Computed values

When the (110) surface of GaZn4Zr5 (space group P4/mmm, #123) (8.7 Å slab) is calculated with r2SCAN, the DOS near EF (about ±0.2 eV) is 0.820 states/eV per atom.
When Mn substituting for Ge in MgGeP2 (space group I-42d) (1 in 8) is calculated with TM, the calculated energy gap between occupied and unoccupied states is 0.000 eV.
When the (100) surface of Cu4Ag5 (space group Fmm2, #42) (7.8 Å slab) is calculated with MACE-MPA-0 (machine-learned potential), the surface energy per unit area is 0.93 J/m^2.
When the point defect Au_Pt (14-fold site) in Pt3Mg4 (space group R-3m, #166) (1 of 12 replaced) is calculated with HSE06, the energy of substitution is 0.66 eV.
We ran r2SCAN on the (010) surface of Cu2MgSiSe3Te (space group Cm, #8) (16.3 Å slab) and found that its ionisation energy is 5.57 eV.
When Ru2ScLaO6 (space group R3, #146) is calculated with r2SCAN, the magnetic moment is 0.20 μB/atom.
We ran r²SCAN+rVV10 on an atomically thin sheet of Bi3SbGa2Te9 (space group Cm, #8) (2 monolayers) (remark: doubtful) and found that its ionisation energy is 5.08 eV.
We ran PBEsol on VIr3In2 (space group P4/mmm) and found that its DOS near EF (about ±0.2 eV) is 0.689 states/eV per atom, its modulus of rigidity (Hill average) is 85.40 GPa, its isotropic Young's modulus in the Voigt–Reuss–Hill (VRH) scheme is 227.0 GPa, its C11 is 369.0 GPa, its C12 is 125.3 GPa and its C13 is 172.6 GPa.
We ran PBEsol on CmO2 (space group Fm-3m) and found that its ΔEf is -2.95 eV atom⁻¹.
We ran LDA on KHfCl3 (space group P63/mmc) (remark: doubtful) and found that its DOS near EF (about ±0.4 eV) is 0.339 states/eV per atom.
When NiCo5Ir (space group I4mm, #107) is calculated with HSE06, the DOS near EF (about ±0.2 eV) is 0.441 states/eV per atom, the DOS spin polarization near EF is -43.53 % and the largest local magnetic moment (spin contribution) is 2.109 μ_B.
We ran PBEsol on the (100) surface of SnZn2Sc2 (space group P4/mbm, #127) (6.8 Å slab) and found that its DOS near EF (about ±0.2 eV) is 0.751 states/eV per atom.
We ran PBEsol on AlCuAg2Sc4 (space group R-3m, #166) and found that its calculated band gap is 0.00 eV.
We ran LDA on the (100) surface of Hf6CN5 (space group C2/m, #12) (20.3 Å slab) and found that its DOS near EF (about ±0.2 eV) is 0.265 states/eV per atom.
We ran PET-OMat-S (machine-learned potential) on the neutral point defect V_In (8-fold site) in In5Ru4La9 (space group I4/mmm, #139) (supercell size: 36 atoms, reference: pure elements) and found that its ΔEf is 1.66 eV.
We ran HSE06 on the (100) surface of Ga4InP2As3 (space group I-4m2, #119) (4.0 Å slab) and found that its electron affinity χ is 3.49 eV.
We ran B3LYP on CrAgSrSe3 (space group P21/m, #11) and found that its calculated width of the largest electronic gap close to EF is 1.366 eV, its calculated energy gap between occupied and unoccupied states is 1.366 eV and its largest local magnetic moment (spin contribution) is 3.123 μ_B.
We ran HSE06 on the (11-20) surface of Ni7Co2 (space group P-31m, #162) (4.2 Å slab) and found that its calculated band gap is 0.00 eV.
When the neutral point defect V_C in GaHf3C (space group Cmcm, #63) (supercell size: 30 atoms, reference: pure elements) is calculated with PBEsol, the ΔEf is 2.88 eV.
We ran HSE06 on the point defect As_Ge in V2Sc2GeSi (space group P4mm, #99) (1 of 4 replaced) and found that its energy of substitution is -1.12 eV.
We ran r2SCAN on the (10-10) surface of TlBr (space group P63/mmc) (11.6 Å film) and found that its ionisation energy is 5.14 eV.
We ran PET-MAD-S 1.6 (machine-learned potential) on Ga9Au10Zn2Sb9 (space group P3, #143) (widely separated impurity pair) and found that its pair binding energy (negative = bound) is -0.147 eV.
We ran HSE06 on a (110) surface slab of NiSc (~9 Å thick, outermost Ni replaced by Cu) and found that its DOS near EF (about ±0.2 eV) is 0.722 states/eV per atom.
We ran PET-OMat-S+D3(BJ) (machine-learned potential) on the neutral point defect V_Ge (site 2 of 2) in germanium (space group P42/mnm, #136) (supercell size: 48 atoms, reference: pure elements) and found that its ΔEf is 2.36 eV.